Computed values

r2SCAN meta-GGA predicts that Mo3 Rb1 S3 (No. 176) has a ΔH$_{f}$ of -1.0 eV/atom.

r²SCAN+U predicts that ZrW$_{7}$Si$_{16}$O$_{48}$ (#5) has a ΔH$_{f}$ of -2.7 eV/atom.

r2SCAN meta-GGA gives Co$_{16}$Si$_{15}$P (#225) a ΔH$_{f}$ of -0.3 eV/atom.

r2SCAN meta-GGA predicts that BiCu$_{8}$Ga$_{7}$O$_{16}$ (#1) has a ΔH$_{f}$ of -1.3 eV/atom.

HSE06 hybrid DFT predicts that Mg$_{2}$VO$_{3}$ (#71) has a ΔH$_{f}$ of -2.7 eV/atom.

r²SCAN+U gives Ni$_{8}$Sn$_{7}$V(BO$_{3}$)$_{16}$ (#148) a ΔH$_{f}$ of -2.2 eV/atom.

r²SCAN+rVV10 predicts that Pb$_{2}$Sn$_{2}$SbP$_{2}$ (#166) has a ΔH$_{f}$ of 0.0 eV/atom.

r2SCAN meta-GGA predicts that NaCa4B3N6 (Im-3m) has a ΔH$_{f}$ of -1.3 eV/atom.

r2SCAN meta-GGA predicts that KBiTe$_{2}$ (#166) has a ΔH$_{f}$ of -0.7 eV/atom.

r2SCAN meta-GGA predicts that Ti$_{6}$SiN$_{4}$ (#63) has a ΔH$_{f}$ of -1.6 eV/atom.

r2SCAN meta-GGA gives La2Pt3GaSi4 (Ibam) a ΔH$_{f}$ of -1.1 eV/atom.

Experiment gives RuSi (phase not stated) a formation enthalpy of -15.9 kcal/mol, or -0.345 eV/atom (298 K). HSE06 hybrid DFT gives B20 RuSi a ΔH$_{f}$ of -0.9 eV/atom.

r²SCANh predicts that PbTi$_{8}$O$_{3}$(CO$_{3}$)$_{15}$ (#1) has a ΔH$_{f}$ of -1.9 eV/atom.

r2SCAN meta-GGA gives Sc$_{2}$NbB$_{6}$ (#191) a ΔH$_{f}$ of -1.0 eV/atom.

r²SCAN+rVV10 gives MnCr$_{2}$O$_{8}$ (#12) a ΔH$_{f}$ of -1.8 eV/atom.

r2SCAN meta-GGA gives Sc4SbTe3 (I4/mmm) a ΔH$_{f}$ of -1.3 eV/atom.

Measurements on NbCo2 (Fd-3m) find a formation enthalpy of -13.7 kcal/mol (298 K). r2SCAN meta-GGA predicts that cubic Laves phase NbCo$_{2}$ has a ΔH$_{f}$ of -0.1 eV/atom.

r²SCANh predicts that Sc$_{7}$Al$_{24}$SbN$_{32}$ (#8) (NM calculation) has a ΔH$_{f}$ of -1.5 eV/atom.

HSE06+D3 predicts that CdGa$_{2}$SiAs$_{4}$ (#121) has a ΔH$_{f}$ of -0.3 eV/atom.

r2SCAN meta-GGA gives Y$_{2}$SnSe (#63) a ΔH$_{f}$ of -1.4 eV/atom.

HSE06 hybrid DFT predicts that Sn3WO6 (R-3) has a ΔH$_{f}$ of -1.5 eV/atom.

In experiments on Zn2TiO4 (P4322), the formation enthalpy is -1649.8 kJ/mol, or -2.4427 eV/atom (tetragonal, 298 K). r²SCAN+rVV10 predicts that tetragonal Zn$_{2}$TiO$_{4}$ has a ΔH$_{f}$ of -2.4 eV/atom.

r2SCAN meta-GGA gives ZrCu$_{6}$Si$_{2}$ (#123) a ΔH$_{f}$ of -0.3 eV/atom.

r2SCAN meta-GGA gives MgBe$_{2}$Se$_{3}$ (#9) a ΔH$_{f}$ of -1.1 eV/atom.

r²SCAN+rVV10 predicts that AcTe (#225) has a ΔH$_{f}$ of -1.8 eV/atom.

r2SCAN meta-GGA predicts that Ga$_{2}$TeSe$_{2}$ (#109) has a ΔH$_{f}$ of -0.6 eV/atom.

r²SCANh gives In$_{17}$Al$_{18}$SiP$_{36}$ (#6) a ΔH$_{f}$ of -0.5 eV/atom.

r²SCAN-L predicts that Ca$_{6}$Pd$_{5}$ (#71) has a ΔH$_{f}$ of -0.6 eV/atom.

r2SCAN meta-GGA predicts that LiSrN (Pnma) has a ΔH$_{f}$ of -0.6 eV/atom.

r²SCAN+rVV10 predicts that Ba$_{3}$Pd$_{4}$Bi$_{4}$ (#71) has a ΔH$_{f}$ of -0.7 eV/atom.

r2SCAN meta-GGA predicts that Hf3Ni2Rh3B (P-62m) has a ΔH$_{f}$ of -0.8 eV/atom.

r²SCAN+rVV10 predicts that ZnHfB4C16N16 (P-3m1) has a ΔH$_{f}$ of 0.2 eV/atom.